PtSr2H6 (Cmce, orthorhombic) / r2SCAN meta-GGA / average Bader volume per Sr atom: 18.1 Å^3 / average Bader volume per Pt atom: 23.0 Å^3 / average Bader volume per H atom: 8.2 Å^3
Ca2ZnSn (Fm-3m) / r2SCAN meta-GGA / average Bader volume per Ca atom: 15.3 Å^3 / average Bader volume per Zn atom: 30.1 Å^3 / average Bader volume per Sn atom: 45.5 Å^3
HgPd (P2_13, cubic) / r2SCAN meta-GGA / average Bader volume per Pd atom: 17.2 Å^3 / average Bader volume per Hg atom: 19.0 Å^3
Na2AuInCl6 (P1) / r2SCAN+rVV10 / average Bader volume per Na atom: 9.3 Å^3 / average Bader volume per Au atom: 28.9 Å^3 / average Bader volume per In atom: 13.9 Å^3 / average Bader volume per Cl atom: 31.3 Å^3